gas-phase dissociative electron attachment e⁻ + SiH2(NEt2)2 → SiH2(NEt2) + NEt2⁻ by r2SCAN-D4//ωB97X-D3(BJ) (remark: not checked against measurements) -> 0 K thermochemical threshold energy 2.95 eV
gas-phase dissociative ionization e⁻ + Zn(OH)(hfac) → Zn(hfac) + OH⁺ + 2 e⁻, hfac: hexafluoroacetylacetonato by B2GP-PLYP-D3(BJ)//ωB97X-D3(BJ) (remark: not checked against measurements) -> 0 K thermochemical threshold energy 17.01 eV
gas-phase dissociative ionization e⁻ + Sb(vinyl) → Sb⁺ + C2H3 + 2 e⁻ by PBE0-D3(BJ)//ωB97X-D3(BJ) (remark: not checked against measurements; an atom's spin-orbit lowering may be too small) -> 0 K thermochemical threshold energy 11.25 eV
dissociative ionization of gaseous Ir(PF3) by electron impact yielding Ir⁺ + PF3 + 2 e⁻ by CCSD(T)//ωB97X-D3(BJ) (remark: not checked against measurements; a ground state's spin is unsure) -> 0 K thermochemical threshold energy 11.34 eV
gas-phase DEA channel Mo(NH2)4 + e⁻ → Mo(NH2)3⁻ + NH2 by r2SCAN-D4//ωB97X-D3(BJ) (remark: not checked against measurements) -> 0 K thermochemical threshold energy 2.56 eV
gas-phase ion-pair formation e⁻ + InMe(hfac) → InMe⁺ + hfac⁻ + e⁻, hfac: hexafluoroacetylacetonato by r2SCAN-D4//ωB97X-D3(BJ) (remark: not checked against measurements) -> 0 K thermochemical threshold energy 6.14 eV
gas-phase dissociative ionization e⁻ + ZnMe2(OMe2) → ZnMe2 + Me2O⁺ + 2 e⁻ by PBE0-D3(BJ)//ωB97X-D3(BJ) (remark: not checked against measurements) -> 0 K thermochemical threshold energy 9.80 eV
gas-phase dissociative ionization e⁻ + Rh(iPr-amd)(CO) → Rh(CO) + iPr-amd⁺ (rearranged) + 2 e⁻, iPr-amd: N,N'-diisopropylacetamidinato by r2SCAN-D4//ωB97X-D3(BJ) (remark: not checked against measurements) -> 0 K thermochemical threshold energy 9.06 eV
MgF⁺ formation from gas-phase MgF2 (e⁻ + MgF2 → MgF⁺ + F + 2e⁻) by PBE0-D3(BJ)//ωB97X-D3(BJ) (remark: not checked against measurements) -> 0 K thermochemical threshold energy 13.70 eV
the gas-phase dissociative electron attachment e⁻ + SnH3(NEt2) → SnH3 + NEt2⁻ by B2GP-PLYP-D3(BJ)//ωB97X-D3(BJ) (remark: not checked against measurements) -> 0 K thermochemical threshold energy 1.91 eV
the gas-phase dissociative electron attachment e⁻ + AlF2Cl → AlFCl + F⁻ by CCSD(T)//ωB97X-D3(BJ) (remark: not checked against measurements) -> 0 K thermochemical threshold energy 3.34 eV
gas-phase EI fragmentation pathway CoH(CO)3 + e⁻ → Co(CO)3 + H⁺ + 2e⁻ by CCSD(T)//ωB97X-D3(BJ) (remark: not checked against measurements; some of this molecule's thresholds have a large triples correction; spin-contaminated) -> 0 K thermochemical threshold energy 16.27 eV
gas-phase dissociative ionization e⁻ + AlH2(OtBu) → AlH(OtBu)⁺ (rearranged) + H + 2 e⁻ by ωB97M-V//ωB97X-D3(BJ) (remark: not checked against measurements) -> 0 K thermochemical threshold energy 10.10 eV
the gas-phase ion-pair formation e⁻ + InFCl2 → InFCl⁺ + Cl⁻ + e⁻ by B2GP-PLYP-D3(BJ)//ωB97X-D3(BJ) (remark: not checked against measurements) -> 0 K thermochemical threshold energy 8.60 eV
gas-phase dissociative ionization e⁻ + SnH2Et → SnH2⁺ (as loosely held pieces) + C2H5 + 2 e⁻ by PBE0-D3(BJ)//ωB97X-D3(BJ) (remark: not checked against measurements) -> 0 K thermochemical threshold energy 9.31 eV
gas-phase dissociative electron attachment e⁻ + Ta(NtBu)Br3 → Ta(NtBu)Br2 + Br⁻ by PBE0-D3(BJ)//ωB97X-D3(BJ) (remark: not checked against measurements) -> 0 K thermochemical threshold energy 1.00 eV